Calculated properties

formula, system, functional, remark, reaction enthalpy at 298 K [eV]
reaction Ru(EtCp)(dmpd)(g) + 29/2 O2(g) → Ru(s) + 14 CO2(g) + 9 H2(g) + H2O(g), "dmpd: 2,4-dimethylpentadienyl", ωB97M-V with measured sublimation enthalpies, this method missed its lab check, -59.59
reaction 2 WOF4(g) + 3 SiHCl3(g) + 3 H2(g) → W(s) + WO2F2(g) + 3 SiF2(g) + 9 HCl(g), -, CCSD(T) with measured sublimation enthalpies, -, 6.47
reaction Ir(hfac)(CO)2(g) + 5/2 O2(g) → Ir(s) + 5/2 CF2O(g) + 2 CO2(g) + 5/2 CO(g) + HF(g), hfac: hexafluoroacetylacetonate, CCSD(T) with measured sublimation enthalpies, -, -9.85